Relaxed structures from a DFT study of Al on Ga's site at the Ga core of the 30° Shockley partial in GaAs (F-43m)

They can include metastable forms and reference structures, such as a clean host or a free molecule. Learned potentials proposed many of the starting structures, and made any amorphous part.

The defect in the dipole's cell (AlAs288Ga287), relaxed in r2SCAN:
576
Lattice="21.4436 -19.6645 0.9696 20.3312 19.6645 -0.8532 0 0 16.0337" pbc="T T T"
As 12.495 9.409 -0.36
Ga 28.723 10.223 -0.287
As 17.196 6.133 -0.184
As 24.151 6.121 -0.152
Ga 19.517 6.941 -0.151
Ga 26.458 6.935 -0.206
As 19.489 9.394 -0.164
As 26.427 9.387 -0.21
Ga 14.83 10.216 -0.233
Ga 21.806 10.207 -0.158
As 14.856 12.677 -0.206
Ga 24.116 13.477 -0.15
As 21.913 2.85 -0.072
Ga 17.262 3.682 -0.118
Ga 24.218 3.669 -0.098
As 21.806 12.661 -0.122
Ga 17.188 13.488 -0.132
As 24.138 15.931 -0.075
Ga 22.026 0.398 0.045
As 17.252 15.944 -0.046
Ga 19.583 16.778 -0.019
As 12.97 -0.456 0.142
Ga 15.215 0.414 0.053
Ga 26.861 -2.858 0.237
Ga 12.988 -2.918 0.288
As 29.294 -6.936 0.401
As 31.643 -3.585 0.395
Ga 10.73 -6.306 0.47
Ga 31.623 -6.066 0.495
As 10.758 -3.896 0.476
As 8.393 -7.008 0.596
Ga 6.101 -2.901 0.72
Ga 34 -2.807 0.861
As 6.141 -0.426 0.86
Ga 3.903 0.443 0.967
As 41.225 -0.423 1.099
Ga 38.935 0.412 1.16
As 4.22 2.886 1.204
As 34.163 -0.365 1.279
Ga 6.581 3.688 1.267
As 6.637 6.146 1.369
Ga 34.489 3.747 1.505
As 34.527 6.189 1.536
Ga 8.982 6.932 1.557
Ga 11.329 10.256 1.617
As 11.427 2.81 1.683
As 32.19 2.994 1.675
As 13.69 6.132 1.721
Ga 29.909 6.995 1.672
As 29.892 9.434 1.694
As 9.583 -0.622 1.764
Ga 13.743 3.676 1.798
Ga 27.68 3.677 1.85
As 27.622 6.133 1.79
Ga 16.018 6.947 1.805
As 16.002 9.403 1.785
As 22.962 9.388 1.841
Ga 18.327 10.213 1.838
Ga 25.272 10.201 1.804
As 25.264 12.652 1.835
As 18.433 2.857 1.91
As 25.382 2.854 1.91
Ga 20.746 3.67 1.92
As 20.68 6.123 1.861
Ga 22.993 6.935 1.853
As 18.341 12.67 1.875
Ga 20.66 13.487 1.893
As 23.219 -0.421 2.048
As 30.043 -0.409 1.954
Ga 25.52 0.401 2.009
As 20.711 15.943 1.977
Ga 23.026 16.775 1.958
As 16.278 -0.415 2.114
Ga 11.766 0.397 2.075
Ga 18.576 0.408 2.069
As 18.731 -16.789 2.208
Ga 21.042 -15.957 2.175
As 21.043 -3.686 2.19
Ga 16.409 -2.868 2.217
Ga 23.355 -2.871 2.192
As 21.106 -13.502 2.251
Ga 16.498 -12.669 2.312
Ga 23.426 -12.684 2.261
As 16.502 -10.219 2.335
As 23.449 -10.227 2.289
Ga 18.811 -9.405 2.291
Ga 25.774 -9.414 2.333
As 18.789 -6.953 2.274
As 25.767 -6.957 2.306
Ga 21.101 -6.138 2.257
As 14.117 -3.704 2.307
As 28.052 -3.679 2.285
Ga 30.373 -2.821 2.321
Ga 14.156 -6.158 2.352
Ga 28.093 -6.135 2.378
Ga 9.557 -3.01 2.408
Ga 32.17 0.654 2.377
As 30.449 -10.257 2.484
Ga 11.877 -9.442 2.467
As 11.862 -6.999 2.496
As 32.794 -6.933 2.535
Ga 7.234 -6.201 2.615
As 7.252 -3.757 2.67
Ga 7.495 0.415 2.746
Ga 35.136 -6.149 2.757
As 35.191 -3.691 2.843
Ga 37.547 -2.889 2.937
As 2.834 -0.425 2.976
Ga 0.55 0.421 3.036
As 37.791 -0.436 3.146
Ga 35.508 0.367 3.243
As 7.796 2.829 3.26
As 35.617 2.856 3.46
Ga 10.17 3.588 3.609
As 10.164 6.073 3.594
Ga 33.379 6.988 3.56
As 12.495 9.407 3.649
Ga 31.084 3.846 3.689
As 31.05 6.261 3.679
Ga 12.493 6.933 3.699
Ga 28.737 10.222 3.718
As 14.927 2.855 3.845
As 28.841 2.86 3.841
As 17.19 6.126 3.826
Ga 26.465 6.946 3.8
As 19.491 9.394 3.844
As 26.433 9.398 3.797
Ga 14.827 10.222 3.776
Ga 21.81 10.209 3.849
As 14.847 12.684 3.806
As 21.918 2.853 3.934
Ga 17.254 3.672 3.894
Ga 24.22 3.669 3.908
As 24.16 6.123 3.854
Ga 19.513 6.938 3.858
As 21.817 12.667 3.885
Ga 17.18 13.489 3.882
Ga 24.131 13.486 3.857
As 24.182 15.946 3.93
Ga 22.061 0.402 4.042
Ga 28.913 0.379 3.979
As 17.234 15.945 3.974
Ga 19.562 16.776 3.994
As 19.767 -0.418 4.064
As 26.627 -0.423 4.057
Ga 15.057 0.41 4.087
As 22.184 -16.782 4.173
Ga 17.578 -15.964 4.231
Ga 24.513 -15.952 4.185
As 17.578 -3.69 4.218
As 24.531 -3.692 4.22
Ga 19.879 -2.869 4.185
As 12.733 -0.435 4.198
As 17.639 -13.505 4.299
As 24.584 -13.497 4.269
Ga 19.949 -12.683 4.264
Ga 26.916 -12.684 4.332
As 19.965 -10.227 4.292
Ga 22.281 -9.411 4.29
As 15.328 -6.964 4.341
As 22.265 -6.956 4.271
Ga 17.631 -6.142 4.28
Ga 24.586 -6.145 4.295
Ga 12.941 -2.884 4.3
Ga 26.849 -2.867 4.253
As 13.05 -10.241 4.438
As 26.95 -10.223 4.351
Ga 15.349 -9.412 4.351
As 29.298 -6.933 4.409
As 31.66 -3.583 4.4
Ga 29.285 -9.406 4.46
Ga 10.671 -6.143 4.487
Ga 31.629 -6.065 4.501
As 10.638 -3.662 4.5
As 8.384 -6.994 4.604
Ga 6.17 -2.902 4.722
As 6.417 -0.438 4.817
Ga 34.04 -2.845 4.854
Ga 4.091 0.417 4.938
Ga 32.256 0.649 4.86
As 41.153 -0.424 5.129
Ga 38.866 0.415 5.202
As 4.249 2.874 5.202
As 34.38 -0.431 5.274
Ga 6.597 3.678 5.261
As 6.647 6.139 5.366
Ga 34.511 3.752 5.484
As 34.535 6.193 5.544
As 32.228 2.974 5.638
Ga 8.987 6.932 5.558
Ga 11.328 10.258 5.625
As 11.385 2.787 5.714
As 13.677 6.114 5.734
Ga 29.903 7.004 5.71
As 29.89 9.441 5.714
Ga 13.723 3.651 5.815
Ga 27.67 3.682 5.828
As 27.617 6.138 5.799
Ga 16.01 6.936 5.813
As 15.997 9.395 5.79
Ga 18.323 10.208 5.844
Ga 25.271 10.196 5.812
As 25.257 12.646 5.85
As 30.243 -0.352 5.948
As 18.439 2.857 5.916
As 25.375 2.854 5.919
Ga 20.75 3.671 5.927
As 20.682 6.123 5.868
Ga 22.996 6.934 5.856
As 22.961 9.387 5.851
As 18.344 12.665 5.879
Ga 20.664 13.489 5.897
Ga 18.594 0.408 6.041
Ga 25.482 0.401 6.047
As 20.718 15.944 5.973
Ga 23.034 16.781 5.951
As 16.303 -0.421 6.06
As 23.192 -0.423 6.075
As 18.716 -16.786 6.221
Ga 21.032 -15.955 6.187
As 21.04 -3.687 6.205
Ga 16.411 -2.873 6.21
Ga 23.351 -2.873 6.204
As 21.101 -13.5 6.261
Ga 16.504 -12.666 6.318
Ga 23.421 -12.676 6.271
As 16.504 -10.217 6.348
As 23.45 -10.22 6.298
Ga 18.812 -9.405 6.302
Ga 25.777 -9.406 6.343
As 18.787 -6.952 6.288
As 25.776 -6.948 6.314
Ga 14.161 -6.162 6.346
Ga 21.099 -6.14 6.27
As 14.119 -3.709 6.285
As 28.075 -3.659 6.289
Ga 30.401 -2.784 6.319
Ga 11.626 0.385 6.272
Ga 11.877 -9.445 6.441
As 11.865 -7.003 6.437
Ga 28.105 -6.121 6.385
As 30.451 -10.257 6.49
As 32.79 -6.932 6.546
Ga 7.228 -6.214 6.634
Ga 9.524 -3.009 6.625
As 7.226 -3.774 6.715
Ga 35.13 -6.146 6.777
As 35.176 -3.688 6.879
As 2.872 -0.416 6.914
Ga 7.351 0.435 6.947
Ga 37.527 -2.877 6.958
Ga 0.582 0.422 6.992
As 37.707 -0.418 7.202
As 9.517 -0.615 7.256
Ga 35.411 0.444 7.334
As 7.758 2.855 7.288
As 35.6 2.902 7.481
Ga 10.148 3.605 7.631
As 10.155 6.084 7.606
Ga 33.372 6.994 7.567
Ga 31.086 3.727 7.675
As 31.07 6.18 7.677
Ga 12.489 6.936 7.708
As 12.494 9.409 7.657
Ga 28.722 10.222 7.73
As 28.813 2.884 7.839
As 17.195 6.132 7.833
Ga 26.457 6.935 7.812
As 26.426 9.387 7.808
Ga 14.83 10.217 7.784
As 14.856 12.677 7.811
Ga 29 0.44 7.912
As 14.948 2.853 7.852
As 21.913 2.851 7.945
Ga 17.261 3.682 7.899
Ga 24.218 3.669 7.919
As 24.151 6.121 7.865
Ga 19.514 6.942 7.864
As 19.489 9.395 7.852
Al 21.805 10.208 7.858
As 21.806 12.662 7.896
Ga 17.188 13.488 7.885
Ga 24.115 13.48 7.867
As 24.139 15.933 7.941
As 26.7 -0.41 8.033
As 17.252 15.944 7.97
Ga 19.582 16.778 7.997
As 19.724 -0.416 8.082
Ga 15.215 0.414 8.07
Ga 22.026 0.399 8.062
As 22.193 -16.783 8.172
Ga 17.579 -15.958 8.247
Ga 24.521 -15.954 8.182
As 17.561 -3.685 8.228
As 24.541 -3.685 8.226
Ga 19.866 -2.867 8.195
As 12.97 -0.456 8.159
As 17.639 -13.501 8.31
As 24.588 -13.499 8.268
Ga 19.949 -12.682 8.275
Ga 26.922 -12.694 8.334
As 19.969 -10.226 8.301
Ga 22.285 -9.408 8.3
As 22.272 -6.954 8.279
Ga 17.619 -6.139 8.29
Ga 24.592 -6.139 8.302
Ga 12.988 -2.918 8.305
Ga 26.861 -2.858 8.253
As 13.028 -10.221 8.446
As 26.951 -10.23 8.357
Ga 15.337 -9.412 8.36
As 15.312 -6.959 8.352
As 29.294 -6.936 8.418
As 31.643 -3.585 8.411
Ga 29.284 -9.409 8.467
Ga 10.73 -6.306 8.487
Ga 31.623 -6.066 8.512
As 10.758 -3.897 8.493
As 8.392 -7.008 8.613
Ga 6.101 -2.901 8.737
Ga 34 -2.807 8.878
As 6.141 -0.426 8.876
Ga 3.903 0.444 8.983
As 41.225 -0.423 9.116
Ga 38.935 0.412 9.177
As 4.22 2.886 9.221
As 34.163 -0.365 9.296
Ga 6.581 3.688 9.284
As 6.637 6.146 9.386
Ga 34.489 3.747 9.522
As 34.526 6.189 9.552
Ga 8.982 6.932 9.574
Ga 11.328 10.256 9.634
As 11.428 2.81 9.7
As 32.19 2.994 9.691
As 13.689 6.132 9.738
Ga 29.909 6.995 9.688
As 29.892 9.434 9.711
As 9.583 -0.622 9.781
Ga 13.743 3.676 9.815
As 27.622 6.133 9.807
Ga 16.018 6.947 9.822
As 16 9.403 9.802
Ga 25.271 10.199 9.823
As 18.433 2.857 9.927
As 25.382 2.855 9.927
Ga 20.746 3.671 9.937
Ga 27.68 3.677 9.866
As 20.679 6.123 9.878
Ga 22.993 6.935 9.871
As 22.96 9.388 9.859
Ga 18.324 10.213 9.854
As 18.34 12.67 9.891
As 25.263 12.652 9.852
Ga 20.66 13.49 9.91
As 30.043 -0.409 9.971
Ga 25.52 0.402 10.026
As 20.71 15.945 9.994
Ga 23.026 16.775 9.975
As 16.278 -0.415 10.13
As 23.219 -0.42 10.065
Ga 11.766 0.396 10.092
Ga 18.576 0.409 10.086
As 18.73 -16.788 10.225
Ga 21.042 -15.957 10.192
As 21.043 -3.686 10.207
Ga 16.409 -2.868 10.233
Ga 23.356 -2.871 10.209
As 21.106 -13.502 10.268
Ga 16.498 -12.669 10.329
Ga 23.426 -12.684 10.278
As 23.449 -10.227 10.306
Ga 18.811 -9.405 10.308
Ga 25.774 -9.414 10.35
As 18.789 -6.953 10.291
As 25.767 -6.957 10.323
Ga 21.101 -6.138 10.274
As 14.117 -3.704 10.324
As 28.052 -3.679 10.301
Ga 30.373 -2.821 10.338
As 16.502 -10.219 10.352
Ga 14.156 -6.158 10.369
Ga 28.093 -6.135 10.395
Ga 9.557 -3.01 10.425
Ga 32.17 0.654 10.393
As 30.449 -10.257 10.501
Ga 11.876 -9.442 10.483
As 11.862 -6.999 10.513
As 32.793 -6.933 10.552
Ga 7.234 -6.202 10.632
As 7.252 -3.757 10.687
Ga 35.136 -6.149 10.774
Ga 7.495 0.415 10.763
As 35.191 -3.691 10.86
Ga 37.547 -2.889 10.954
As 2.834 -0.424 10.993
Ga 0.549 0.421 11.053
As 37.791 -0.436 11.163
Ga 35.508 0.366 11.26
As 7.796 2.828 11.277
As 35.617 2.856 11.477
Ga 10.17 3.588 11.626
As 10.164 6.073 11.611
Ga 33.379 6.989 11.577
Ga 31.084 3.846 11.706
As 31.05 6.261 11.696
Ga 12.493 6.933 11.716
As 12.494 9.407 11.666
Ga 28.738 10.222 11.736
As 17.19 6.126 11.843
Ga 26.465 6.947 11.817
As 26.434 9.398 11.815
Ga 14.826 10.222 11.794
As 14.847 12.684 11.823
As 14.927 2.855 11.862
As 28.841 2.86 11.858
Ga 17.254 3.672 11.911
Ga 24.22 3.669 11.926
As 24.16 6.123 11.871
Ga 19.512 6.939 11.875
As 19.49 9.394 11.86
Ga 21.809 10.209 11.869
As 21.817 12.666 11.901
Ga 17.18 13.489 11.898
Ga 24.131 13.486 11.874
As 24.182 15.946 11.947
Ga 28.913 0.379 11.996
As 21.918 2.853 11.951
As 17.234 15.944 11.991
Ga 19.562 16.776 12.012
As 19.767 -0.418 12.081
As 26.627 -0.423 12.074
Ga 15.057 0.41 12.104
Ga 22.061 0.402 12.059
As 22.184 -16.782 12.19
Ga 17.578 -15.964 12.248
Ga 24.513 -15.952 12.201
As 17.578 -3.69 12.234
As 24.531 -3.692 12.237
Ga 19.879 -2.869 12.202
As 12.733 -0.435 12.215
As 17.639 -13.505 12.315
As 24.584 -13.497 12.286
Ga 19.949 -12.683 12.281
Ga 26.916 -12.684 12.349
As 19.965 -10.227 12.309
Ga 22.281 -9.41 12.307
As 22.265 -6.956 12.288
Ga 17.631 -6.142 12.296
Ga 24.586 -6.145 12.312
Ga 12.941 -2.884 12.317
Ga 26.849 -2.867 12.27
As 26.95 -10.223 12.368
Ga 15.349 -9.412 12.368
As 15.328 -6.964 12.358
As 29.298 -6.933 12.426
As 31.66 -3.583 12.416
As 13.05 -10.241 12.455
Ga 29.285 -9.406 12.477
Ga 10.671 -6.142 12.504
Ga 31.629 -6.065 12.518
As 10.638 -3.663 12.517
As 8.384 -6.994 12.621
Ga 6.17 -2.902 12.739
As 6.417 -0.438 12.834
Ga 34.041 -2.845 12.871
Ga 32.256 0.649 12.877
Ga 4.091 0.417 12.955
As 41.153 -0.424 13.146
Ga 38.865 0.415 13.219
As 4.249 2.874 13.219
As 34.38 -0.431 13.291
Ga 6.597 3.678 13.277
As 6.647 6.139 13.382
Ga 34.511 3.752 13.501
As 34.535 6.193 13.561
Ga 8.987 6.932 13.575
Ga 11.328 10.258 13.642
As 11.385 2.787 13.731
As 32.228 2.974 13.654
Ga 29.903 7.004 13.727
As 29.89 9.441 13.731
Ga 13.723 3.651 13.832
Ga 27.671 3.682 13.845
As 13.677 6.114 13.751
As 27.617 6.138 13.815
Ga 16.01 6.937 13.831
As 15.998 9.395 13.807
Ga 25.27 10.196 13.83
As 18.439 2.857 13.933
As 25.375 2.854 13.936
Ga 20.75 3.67 13.944
As 20.682 6.123 13.885
Ga 22.994 6.934 13.874
As 22.961 9.386 13.868
Ga 18.326 10.208 13.862
As 25.258 12.646 13.866
As 18.343 12.664 13.895
Ga 20.663 13.486 13.913
As 30.243 -0.351 13.965
As 20.718 15.943 13.991
Ga 23.034 16.781 13.968
As 16.303 -0.421 14.077
As 23.192 -0.423 14.092
Ga 18.594 0.408 14.058
Ga 25.483 0.401 14.064
As 18.716 -16.786 14.238
Ga 21.032 -15.955 14.204
As 21.04 -3.687 14.222
Ga 16.411 -2.873 14.227
Ga 23.351 -2.873 14.221
As 21.101 -13.5 14.278
Ga 16.504 -12.667 14.335
Ga 23.421 -12.676 14.288
As 23.45 -10.22 14.315
Ga 18.812 -9.405 14.319
As 18.787 -6.952 14.305
As 25.776 -6.948 14.331
Ga 21.099 -6.14 14.286
As 14.119 -3.709 14.302
As 28.075 -3.659 14.306
Ga 30.402 -2.784 14.336
Ga 11.626 0.385 14.289
As 16.504 -10.217 14.365
Ga 25.777 -9.406 14.36
Ga 14.161 -6.162 14.363
Ga 28.105 -6.121 14.401
As 30.451 -10.257 14.507
Ga 11.877 -9.445 14.458
As 11.865 -7.003 14.454
As 32.79 -6.932 14.563
Ga 9.524 -3.008 14.642
Ga 7.228 -6.214 14.65
As 7.226 -3.774 14.732
Ga 35.13 -6.146 14.794
As 35.176 -3.688 14.896
As 2.872 -0.417 14.931
Ga 37.527 -2.878 14.975
Ga 0.582 0.421 15.009
Ga 7.351 0.436 14.964
As 37.707 -0.418 15.219
As 9.516 -0.615 15.272
As 7.758 2.855 15.305
Ga 35.411 0.444 15.351
As 35.6 2.902 15.497
Ga 10.148 3.606 15.648
As 10.155 6.084 15.622
Ga 33.372 6.994 15.584
Ga 31.086 3.727 15.692
As 31.07 6.18 15.694
Ga 12.489 6.936 15.725
Ga 29 0.44 15.929
As 14.948 2.853 15.869
As 28.814 2.884 15.856
As 19.724 -0.416 16.099
As 26.7 -0.411 16.05
As 22.193 -16.783 16.189
Ga 24.521 -15.954 16.199
As 17.561 -3.685 16.245
As 24.541 -3.685 16.243
Ga 19.866 -2.867 16.212
Ga 17.579 -15.959 16.264
As 17.639 -13.501 16.327
As 24.588 -13.499 16.285
Ga 19.949 -12.682 16.292
As 19.969 -10.226 16.318
Ga 22.285 -9.408 16.316
As 22.272 -6.954 16.296
Ga 17.619 -6.139 16.307
Ga 24.592 -6.139 16.319
Ga 26.922 -12.694 16.351
As 26.951 -10.23 16.374
Ga 15.338 -9.412 16.377
As 15.312 -6.959 16.369
As 13.029 -10.221 16.463
Ga 29.284 -9.409 16.484
